Simulation summary

Compound	Symmetry	Functional	Elastic stiffness C44 [GPa]	Elastic stiffness C55 [GPa]	Elastic stiffness C66 [GPa]	Elastic stiffness C14 [GPa]	Elastic stiffness C15 [GPa]	Elastic stiffness C16 [GPa]
C13H14O3	P-1	r²SCAN+rVV10	6.4	8.4	6.3	-0.3	-1.5	0.0